Calculated properties

r²SCAN predicts that an O atom (bonded to 2 In and 1 Ga; 3.39 Å from the defect) at interstitial H (charge -1; as a hydroxyl; nearest metals Ga at 2.3 Å, Ga at 2.6 Å, In at 2.9 Å, Ga at 2.9 Å and Zn at 3.0 Å) in amorphous InGaZnO4 (cooled at 270 K/ps) (remark: not checked against measurements; a learned potential made the glass; metals trap two of the electrons, and in HSE06 such forms are almost never as stable as charge +1; includes a lasting rearrangement of the glass; without the cell's charged background, about 0.2 eV higher per unit of positive charge; with the core hole its sign may differ) has an initial-state O 1s binding energy relative to the average for oxygen in the defect-free film of 0.17 eV and a change in the atom's initial-state O 1s binding energy on introducing the defect of -0.31 eV.
r²SCAN gives an O atom (bonded to 2 In, 1 Ga and 1 Zn; 2.76 Å from the defect) at interstitial H (charge +1; as a hydroxyl; nearest metals Zn at 2.2 Å, Zn at 2.6 Å, In at 2.6 Å, In at 2.7 Å and In at 2.8 Å) in amorphous 4:2:3 indium-gallium-zinc oxide (remark: not checked against measurements; a learned potential made the glass; without the cell's charged background, about 0.2 eV higher per unit of positive charge; with the core hole its sign may differ) an initial-state O 1s binding energy relative to the average for oxygen in the defect-free film of -0.32 eV and a change in the atom's initial-state O 1s binding energy on introducing the defect of -0.05 eV.
r²SCAN gives an O atom (bonded to 2 Ga and 1 Zn; 3.57 Å from the defect) at interstitial H (charge +1; as a hydroxyl; nearest metals Zn at 2.3 Å, Zn at 2.5 Å, Ga at 2.5 Å, In at 2.9 Å and Ga at 3.0 Å) in amorphous 1:1:2 indium-gallium-zinc oxide (remark: not checked against measurements; a learned potential made the glass; without the cell's charged background, about 0.2 eV higher per unit of positive charge; with the core hole its sign may differ) an initial-state O 1s binding energy relative to the average for oxygen in the defect-free film of -0.05 eV and a change in the atom's initial-state O 1s binding energy on introducing the defect of 0.02 eV.